tetragonal RbKBrI [#123], +1.6% (110) biaxial strain
functional: PBEsol
lattice constant a: 4.922 Å
lattice constant c: 7.147 Å
density: 3.178 g/cm³
mean distance to the nearest neighbour: 3.446 Å
shortest distance from K to its first shell of neighbours: 3.446 Å
longest distance from K to its first shell of neighbours: 3.573 Å

triclinic C34H26 [#2]
functional: rVV10
lattice constant a: 6.311 Å
lattice constant b: 8.040 Å
lattice constant c: 11.41 Å
density: 1.279 g/cm³
mean distance to the nearest neighbour: 1.132 Å
shortest distance from H to its first shell of neighbours: 1.089 Å